{"formula": "hydroxylated w-ZnO(0001) with a bridging OH coverage of 5.6 nm⁻²", "case": "surface Zn atom (bonded to 3 O, and to N of the adsorbate; 1.2 Å below the adsorbate-free surface's top heavy atom; one of 2 alike) beside the adsorbed product of the step OH* + NH3 → NH2* + H2O, 0.92 nm⁻² coverage", "xc": "HSE06 ΔSCF on r²SCAN+rVV10 geometries", "remark": "the slab has an unscreened polarization field; the slab's own field lowers the top's lines by roughly 0.2 eV against the substrate's; the product may have lower forms", "Zn 2p3/2 core-level shift with respect to the substrate line [eV]": 0.18}